Computed values

V₃O₂F₄ (P4₂/mnm, No. 136) by r²SCAN -> site magnetic moment (max.) 1.76 μB, magnetization 0.00 T, energy advantage of parallel spin alignment over the best alternative arrangement -4 meV per magnetic atom
MnWO4 (I41/a) by r²SCAN+U -> magnetic moment per atom 0.00 Bohr magnetons per atom
NiCr₂B₂ (Immm, No. 71), spin-unpolarized by r²SCAN -> B0 304 GPa
Nb₂Sc₂Li₅C₃ (P-3m1, No. 164) by r²SCAN -> B0 42 GPa
shortite Na₂Ca₂C₃O₉ by r²SCAN -> magnetic moment per atom 0.00 Bohr magnetons per atom
NiKO₂ (P2/m, No. 10) by r²SCAN+rVV10 -> ρ 4.49 g/cc, decomposition energy (negative if stable) 142 meV/atom, E_coh 4.12 eV/atom
NbSn₂ScO₆ (Imm2, No. 44) by GGA-PBEsol -> ρ 5.68 g/cc
InAgAt₂ (I4/mcm, No. 140) by HSE -> theoretical VBM–CBM gap 0.92 eV
WLi₂KO₃F₃ (P2₁/m, No. 11) by r²SCAN+rVV10 -> magnetic moment per atom 0.00 Bohr magnetons per atom
Be₂PtFe (I4/mmm, No. 139) by r²SCAN -> magnetic moment per atom 0.00 Bohr magnetons per atom
KSiBO₄ (P6₃, No. 173) by DD-r²SCANH -> theoretical VBM–CBM gap 9.63 eV
ordered LiBr₀.₇₅Cl₀.₂₅ (I-42m, No. 121) by r²SCANh -> theoretical VBM–CBM gap 6.42 eV
CuRbBr₄ (P2₁/c, No. 14) by HSE -> theoretical minimum direct band gap 1.42 eV
LiSc2Al3 (R-3m) by r²SCAN -> B0 77 GPa
AlTiRh₂ (I4/mmm, No. 139) by the RPA on formation and cohesion (on PBEsol's orbitals) -> cohesive energy in the random-phase approximation 5.61 eV/atom
CuCsF₄ (I4/mcm, No. 140) by HSE -> heat of formation -2.02 eV/atom
HfAg₂Tl₂Te₄ (C222, No. 21) by r²SCAN+rVV10 -> ρ 7.54 g/cc, decomposition energy (negative if stable) 48 meV/atom, E_coh 3.53 eV/atom
AuNaCO₃ (I4/mcm, No. 140) by r²SCAN -> theoretical minimum direct band gap 1.91 eV
PtIrO4 (I41md) by r²SCAN (remark: the magnetic order is undecided) -> magnetic moment per atom 0.10 Bohr magnetons per atom
FeVB₂ (Pmc2₁, No. 26) by r²SCAN -> atomic volume 8.6 Å3/atom
HgLiKS₂ (I-4m2, No. 119) by HSE -> atomic volume 23.6 Å3/atom
Be₃LiNa₂As₃ (R3m, No. 160) by r²SCAN+rVV10 -> heat of formation -0.51 eV/atom
HfCsF₅ (Pnma, No. 62) by r²SCAN -> ρ 4.97 g/cc, decomposition energy (negative if stable) 52 meV/atom, E_coh 5.46 eV/atom
Ni4MnO5 (R-3m) by r²SCAN+U -> atomic volume 9.5 Å3/atom
CuLi₃C₆ (C2/m, No. 12) by GGA-PBE -> magnetic moment per atom 0.00 Bohr magnetons per atom
HfPaS₄ (C2/m, No. 12) by r²SCAN+rVV10 -> ρ 6.01 g/cc, decomposition energy (negative if stable) 112 meV/atom, E_coh 6.07 eV/atom, D(EF) 0.42 per eV per atom
IrCoNa₂O₄ (Imma, No. 74) by r²SCAN -> ρ 7.42 g/cc, E_coh 4.53 eV/atom
LiHf2Mo (Fm-3m) by r²SCAN -> shear modulus 45 GPa, elastic modulus (E) 121 GPa
Ta₃I₇ (C2/m, No. 12) by r²SCAN+rVV10 -> ρ 7.05 g/cc, decomposition energy (negative if stable) 31 meV/atom, E_coh 4.04 eV/atom [experiment: Ta3I7 (Cmce): density = 6.85 g/cm³]
ReVCl₆ (P31m, No. 157) by r²SCAN+rVV10 -> site magnetic moment (max.) 2.05 μB, magnetization 0.00 T, energy advantage of parallel spin alignment over the best alternative arrangement -97 meV per magnetic atom
As₂Te₂Se (Cm, No. 8) by HSE -> theoretical VBM–CBM gap 1.61 eV [experiment: As2Te2Se (amorphous): optical gap = 0.83 eV (298 K, photon energy where absorption coefficient is about 8 cm-1, optical transmission)]
BaSr(O2)2 (I-42d) by r²SCAN -> atomic volume 16.6 Å3/atom